Simulation summary

orthorhombic CoSBr (Pmmn), two-dimensional crystal, 1 layer thick
functional: rVV10
DOS within ~0.2 eV of EF: 0.312 states/eV per atom